- MgO4Sn2Zn [P3m1, #156]: DFT-PBEsol crystallographic density Dx 5.388 g cm⁻³, mean NN distance 2.052 Å, lattice parameter along the a axis 3.310 Å, lattice parameter c 12.70 Å, average of the 4 shortest interatomic distances from the Sn site 2.353 Å